Computed values

Calculations on H at the coincidence interface of Mo(110) with N-terminated TiN(111) (one solute atom per 0.98 nm², matched at 14:13 surface cells, rotated by 0.8°, TiN strained by 0.2% and -2.7%) with r²SCAN (remark: this method missed its lab check; an idealized interface, with no sites tried inside the TiN; the fracture surfaces are metastable) yield a change in ideal work of separation per segregant atom, Rice-Wang thermodynamic model, segregant on the Mo fracture surface (negative if embrittling) of -0.83 eV and a change in work of separation per unit area (solute on the Mo fracture surface) of -0.14 J/m^2.